According to r²SCAN, V15Pt (Pm-3m, No. 221) has a magnetization M of 0.0 μB per atom.